Calculated properties

hydroxylated monoclinic ZrO2(001), with 7.5 bridging OH per nm², reaction O-H* + AlMe2Cl → O-AlMeCl* + CH4 (first ligand exchange), 1.07 nm² cell by transition-state theory on HSE06-D3(BJ)//r²SCAN+rVV10 (remark: r2SCAN+rVV10 missed its lab check on barriers) -> log10 of the rate constant of crossing the barrier in s⁻¹ (from the adsorbed state, 100 °C) 3.3, log10 of the rate constant of crossing the barrier in s⁻¹ (from the adsorbed state, 200 °C) 5.3, log10 of the rate constant of crossing the barrier in s⁻¹ (from the adsorbed state, 300 °C) 6.6, log10 of the rate constant of crossing the barrier in s⁻¹ (from the adsorbed state, 400 °C) 7.5
gas-phase abstraction Ni(tmeda)Cl2 + OH → Ni(CH3N(CH3)CH2CHN(CH3)CH3)Cl2 + H2O, tmeda: tetramethylethylenediamine by PBE0-D3(BJ)//ωB97X-D3(BJ) (remark: the same calculation in ωB97M-V missed its lab check on activation energies; spin-contaminated) -> activation enthalpy at 298 K (from separated reactants, doublet path) 15.3 kJ/mol
the reaction NH3* → NH2* + H* on Mo(110) precovered with 10.7 F per nm², 1.12 nm² cell by RPBE//rev-vdW-DF2 (remark: the layer has a lower arrangement that the search missed; the barrier may be too high, as the path starts above the reactants' lowest state; any barrier to entering the layer is left out) -> energy of the transition state relative to the gas-phase reactant 0.22 eV
InGaZnO₄ [#10], zinc-site lithium neighboring an indium vacancy defect, cation-ordered structure, In site coordinated by 6 O, average distance 2.19 Å, total magnetic moment 2 μB for q = -2 and 1 μB for q = -3 by DD-r²SCAN (remark: one charge is never the lowest (negative U); the pair isn't bound at some charges; from an extrapolated curve; such barriers missed their lab check, and real ones can be far lower) -> classical capture barrier from the configuration-coordinate curves (hole capture at charge -3) 0.25 eV